Calculated properties

| crystal | symmetry | case | method | remark | result |
|---|---|---|---|---|---|
| cubic SiC (silicon carbide) | F-43m, cubic | Al_i at the 90° Si-core Shockley partial, Burgers vector 1/6⟨112⟩, line along ⟨110⟩, glide plane (111), core structure: glide set, with the double-period reconstruction, one defect per 12.3 Å of line | DFT (r2SCAN) | this method missed its lab check in Si | binding energy to the dislocation in charge state +3 (positive = attractive) 0.93 eV |
| TaF5(ads) → TaF4(ads) + F(ads) on Si-terminated TaSi2(10-12) at an F precoverage of 15.7 nm⁻² | - | supercell area of 1.53 nm² | rev-vdW-DF2 | the layer has a lower arrangement that the search missed; the surface itself rearranges; counts from the reactant's rearranged layer; the search may have missed a lower arrangement of the layer; may include a further rebuilding of the surface | Ta-F bond length in the transition state (breaking bond) 3.29 Å; ν_imag of the transition state (magnitude, slab frozen) 19 cm^-1; Q_ads^TS (Bader, net) -0.76 e; zero-point energy correction to the forward activation energy 0.00 eV |
| hydrogenated amorphous silicon carbonitride (SiCN:H) with 21% H (modelled as Si46N32C26H28) | - | reaction Si-H + HBr → Si-Br + H2 of one molecule with one Si-H bond, at one 1.49 Å bond picked for a low transition state, with the attacked Si bonded to H at 1.49, N at 1.81, C at 1.94 and C at 2.13 Å, and the leaving H to 1 Si | r2SCAN on r2SCAN+rVV10 geometries | not checked against measurements; the glass is a bond-switching model; this glass's gap and easiest reactions may be those of defects | ΔE(free molecule + empty glass → pre-reaction complex) -0.16 eV |
| gas-phase DEA of ZrCl3(hfac) releasing the hfac⁻ anion and neutral ZrCl3 | - | hfac: hexafluoroacetylacetonato | r2SCAN-D4//ωB97X-D3(BJ) | not checked against measurements | thermochemical threshold at 0 K 1.04 eV |
| hexagonal MoP (molybdenum phosphide) | P-6m2, hexagonal | WC-type phase, under pure shear stress on (10-10) along [-12-10] | DFT (r2SCAN) | - | ρv² of the slowest elastic wave under 21% shear strain 9.2 GPa |
| Si-terminated NiSi2(111) surface with one Si atom at 1.4 Å depth replaced by Pd | - | - | rev-vdW-DF2 | - | Pd height above the topmost atoms of the clean surface -1.56 Å; off-site displacement of Pd 0.12 Å; distance between Pd and the closest Ni atom 2.51 Å; distance between Pd and the closest Si atom 2.52 Å; q_Bader(Pd) -0.55 e; largest atomic displacement in the host lattice 0.27 Å |
| monoclinic hafnium oxide | - | La-W pair (LaHf–WHf), ground-state structure at each charge state q | DFT (r2SCAN) | not checked against measurements | minimum eigenvalue of the elastic dipole tensor P(q = +1), electron chemical potential at the VBM (positive for a defect that expands the host) 5.0 eV; middle principal elastic dipole moment at charge +1, Fermi level at VBM (sign convention: positive expands the crystal) 15.4 eV; highest principal component of the elastic dipole tensor, P_max (charge state +1, Fermi level at the valence band maximum, positive for expansion of the host) 17.1 eV |
| clean (10-10) surface of wurtzite ZnO | - | Cl atom (in ClF2; bonded to 2 F, and to O of the surface) of reacted ClF3 (split into ClF2 (on O and Zn) and F (on Zn)), adsorbed at an areal density of 0.75/nm² | PBEsol ΔSCF on r2SCAN+rVV10 geometries | its lab check passed, but had no case like this; other products may be lower; less sure, as electrons probably drifted into a level that the hole pulls down; functionals disagree widely | Cl 2p3/2 core-level binding energy (CLBE, from the surface's pre-adsorption vacuum level, aligned to one measured peak) 208.20 eV |
| tetragonal Ru2Al3 | I4/mmm, tetragonal | C-vacancy pair (C_i–Va_Ru) | DFT (PBEsol) | not checked against measurements; a lower pair with a displaced host atom isn't counted; only metastable, as the same atoms are lower as a pair | relative formation energy of C (most stable site = 0) under extreme Ru-rich conditions, at which a native defect forms at no energy cost 3.83 eV; relative formation energy of C (most stable site = 0) under extreme Al-rich conditions, at which a native defect forms at no energy cost 1.00 eV; relative formation energy of C (most stable site = 0) at chemical potentials midway between the two limits 2.09 eV |
| alpha-germanium | - | C-C pair (CGe–CGe), total spin moment of 0 μB in the -2 charge state and 1 μB in the -3 charge state, with a metastable structure in the -2 charge state | DD-r2SCAN | the pair isn't bound at some charges | (−2/−3) CTL above the VBM 0.56 eV; (−2/−3) CTL below the CBM 0.14 eV |
| gas-phase dissociative attachment (e + TaF5(NH3) → NH3 + TaF5⁻) | - | - | CCSD(T)//ωB97X-D3(BJ) | not checked against measurements | thermochemical threshold at 0 K 0.18 eV |
| amorphous Ga-Zn-O with Ga:Zn = 1:5 | - | Ga atom (bonded to 4 O; 3.13 Å from the defect) at an O vacancy (charge +2; the missing O was bonded to 1 Ga and 2 Zn; nearest metals Zn at 2.2 Å, Zn at 2.3 Å, Ga at 2.7 Å, Ga at 3.1 Å and Zn at 3.3 Å) | HSE06 on r2SCAN geometries | such values missed their lab check; a learned potential made the glass; includes a lasting rearrangement of the glass | ⁷¹Ga QCC (C_Q) -10.6 MHz |